Computed values

* tetragonal V5RhIr4 (P4/mmm): r2SCAN meta-GGA nearest-neighbour V–Ir distance 2.63 Å, nearest-neighbour V–Rh distance 2.66 Å
* La8Co4Ag (C2/m): r2SCAN meta-GGA nearest-neighbour La–Co distance 2.34 Å, nearest-neighbour Co–Ag distance 2.78 Å
* tetragonal Hf2ZrPd (P4/mmm): r2SCAN meta-GGA nearest-neighbour Hf–Pd distance 2.87 Å, nearest-neighbour Hf–Zr distance 3.11 Å
* tetragonal SrPt2SnSi (P4/nmm): r2SCAN meta-GGA nearest-neighbour Pt–Si distance 2.37 Å, nearest-neighbour Pt–Sn distance 2.77 Å, nearest-neighbour Sr–Pt distance 3.31 Å
* Pt4AuZn10 (R-3m): r2SCAN meta-GGA nearest-neighbour Pt–Zn distance 2.51 Å, nearest-neighbour Au–Zn distance 2.60 Å
* CaAgP (P21/m): r2SCAN meta-GGA nearest-neighbour Ag–P distance 2.66 Å, nearest-neighbour Ca–P distance 2.89 Å
* tetragonal YPd9Au2 (P4/mmm): r2SCAN meta-GGA nearest-neighbour Pd–Au distance 2.79 Å, distance between nearest palladium atoms 2.80 Å, nearest-neighbour Y–Pd distance 2.84 Å
* monoclinic Ca6Au2N (P21/c): r2SCAN meta-GGA nearest-neighbour Ca–N distance 2.39 Å, nearest-neighbour Ca–Au distance 2.98 Å
* monoclinic Li5PuO6 (C2/m): r2SCAN meta-GGA nearest-neighbour Pu–O distance 1.96 Å, nearest-neighbour Li–O distance 2.09 Å
* monoclinic Ca5PaN5 (C2/m): r2SCAN meta-GGA nearest-neighbour Pa–N distance 2.31 Å, nearest-neighbour Ca–N distance 2.40 Å
* trigonal AcCoTcO6 (P312): r2SCAN+U nearest-neighbour Co–O distance 1.89 Å, nearest-neighbour Tc–O distance 1.91 Å, nearest-neighbour Ac–O distance 2.53 Å
* CuNiAuO4 (Imma): r2SCAN+U nearest-neighbour Cu–O distance 1.97 Å, nearest-neighbour Au–O distance 2.03 Å, nearest-neighbour Ni–O distance 2.04 Å
* triclinic Mg5Rh4Ga2 (P-1): r2SCAN meta-GGA nearest-neighbour Rh–Ga distance 2.48 Å, nearest-neighbour Mg–Rh distance 2.62 Å
* monoclinic Y6AgTe5 (C2/m): r2SCAN+rVV10 nearest-neighbour Ag–Y distance 2.88 Å, nearest-neighbour Y–Te distance 3.07 Å
* monoclinic Cu2Mg(PO4)2 (C2): r2SCAN+U nearest-neighbour P–O distance 1.52 Å, nearest-neighbour Cu–O distance 1.87 Å, nearest-neighbour Mg–O distance 2.03 Å
* triclinic C15H18N4O2 (P-1): r2SCAN+rVV10 nearest-neighbour H–O distance 0.99 Å, nearest-neighbour C–H distance 1.08 Å, nearest-neighbour C–N distance 1.32 Å, nearest-neighbour C–O distance 1.36 Å, distance between nearest carbon atoms 1.37 Å
* orthorhombic Ba2Ag3Au (Fmmm): r2SCAN meta-GGA distance between nearest silver atoms 2.78 Å, nearest-neighbour Ag–Au distance 2.81 Å, nearest-neighbour Ba–Au distance 3.52 Å
* hexagonal LaIr (P63/mmc): r2SCAN meta-GGA distance between nearest iridium atoms 2.89 Å, nearest-neighbour La–Ir distance 2.96 Å
* orthorhombic Cu4Ge (Imma): r2SCAN meta-GGA distance between nearest copper atoms 2.39 Å, nearest-neighbour Cu–Ge distance 2.51 Å
* tetragonal Rb4NpF10 (I4/m): r2SCAN meta-GGA nearest-neighbour Np–F distance 2.12 Å, nearest-neighbour Rb–F distance 2.63 Å
* orthorhombic Rb3IO4 (Imm2): r2SCAN meta-GGA nearest-neighbour I–O distance 1.84 Å, nearest-neighbour Rb–O distance 2.62 Å
* tetragonal Cu3AlS4 (I-42m): r2SCAN meta-GGA nearest-neighbour Al–S distance 2.26 Å, nearest-neighbour Cu–S distance 2.26 Å
* C13H11ClO3 (P21): r2SCAN+rVV10 nearest-neighbour C–H distance 1.08 Å, nearest-neighbour C–O distance 1.22 Å, distance between nearest carbon atoms 1.36 Å, nearest-neighbour C–Cl distance 1.73 Å
* Ba3LaB24 (P4/mmm): r2SCAN meta-GGA distance between nearest boron atoms 1.67 Å, nearest-neighbour La–B distance 3.08 Å, nearest-neighbour Ba–B distance 3.11 Å